We ran AMSET without the carriers' screening of phonons (r2SCAN's bands fitted to HSE06's, with spin-orbit coupling) on BaCu₂O₂ in I4₁/amd, no. 141 and found that its p-type carrier mobility at 300 K computed with AMSET is 3 cm² V⁻¹ s⁻¹, its (S²σ)_max for hole doping (AMSET, T = 300 K) is 1.1 μW/(cm K²), its p-type Seebeck coefficient S (10¹⁹ cm⁻³, 300 K, AMSET) is 358 uV/K, its peak p-type ZT at 300 K with an assumed lattice thermal conductivity is 0.03, its μ_h (AMSET, 300 K, second-best axis) is 1 cm² V⁻¹ s⁻¹ and its intrinsic hole–polar-phonon scattering rate at 300 K is 320.9 per ps.